Simulation summary

Calculations on a 2D sheet of PbSnS₂ in Amm2, No. 38 (2-layer stack) with r²SCAN+rVV10 (remark: doubtful) yield an electron affinity of 2.5 eV.

Calculations on Mg5In2 in C2/m with DFT (r2SCAN) (remark: doubtful: it includes the strain energy of another functional's geometry) yield a formation energy of -0.1 eV/atom.

With HSE06@PBE, we obtain for the (101̄0) face of magnesium telluride in P6₄22, No. 181 (6.5 Å thick) an ionization energy of 5.8 eV.

Calculations on a neutral vacant Y site (site 2 of 2) in Y₂TaNbO₈ in C2, No. 5 (24-atom host supercell, chemical potentials taken from the elemental phases) with MACE-MPA-0+D3(BJ) (machine-learned potential) yield a formation energy of 13.3 eV.

With DFT (LDA), we obtain for the (110) face of ZrSnS₄ in Imma, No. 74 (10.2 Å thick) an electron affinity of 5.3 eV.

With DFT (PBEsol), we obtain for the (112̄0) face of Pb₃CdS₄ in R3̄m, No. 166 (6.1 Å thick) an ionization energy of 4.8 eV.

Calculations on the (001) surface of MnP-type NiSi in Pnma (5.6 Å film) with DFT (PBE) yield a mean distance to the nearest neighbour of 2.249 Å, a distance between the film's outermost nuclei of 4.006 Å and a shortest distance between two atoms of 2.224 Å.

Calculations on the (110) face of chalcopyrite silver aluminum telluride (6.6 Å thick) with DFT (PBEsol) yield an electron affinity of 4.8 eV.

With DFT (PBEsol), we obtain for a neutral As antisite on the In site (next to 1 As and 3 Sb) in In₂AlAsSb₂ in P3m1, No. 156 (+2% biaxial strain in the (0001) plane of the ordered structure, 24-atom supercell) a mean outward shift of the defect site's first shell of neighbours of -0.018 Å and a largest shift of a host atom of 0.040 Å.

With DFT (PBE), we obtain for a (111) film of NiCu2 (about 13 Å thick, with V for the outermost Cu) a density of states within about 0.2 eV of the Fermi level of 0.809 states/eV per atom, a spin polarisation near the Fermi level of 41.92 % and a largest spin moment on one atom of 1.815 μB.

Calculations on the (100) face of RuPb₂ in P4₂/mnm, No. 136 (6.7 Å thick) with DFT (PBEsol) yield a surface energy of 0.9 J/m2.

Calculations on a film, in (100) orientation, of K₅Ba₂Sb₃ (roughly 9 angstroms thick, using the ordered phase's crystallographic axes, outermost potassium atoms replaced by sodium) with DFT (r2SCAN) yield an ionization energy of 2.7 eV.

With SevenNet-l3i5 (machine-learned potential), we obtain for CaGeN₂ in I4̄2d, No. 122 a formation energy of -0.7 eV/atom.

Calculations on Hg₂MgZn₅S₄Te₄ in P1, No. 1 with TPSS (remark: doubtful: it includes the strain energy of another functional's geometry) yield an energy of mixing from HgZn3S2Te2 and HgMg3S2Te2 in the Cm structure of -12.72 meV/atom.

Calculations on a sheet of epsilon-InSe in P-6m2 (1 layer) with PET-OMAD-S+D3(BJ) (machine-learned potential) yield a cleavage energy of 0.5 J/m2.

Calculations on P substituting for Ge (6-fold site) in Ge3F8 in P21/c (16.7% P) with rev-vdW-DF2 (remark: doubtful) yield a calculated widest gap near the Fermi level of 2.492 eV.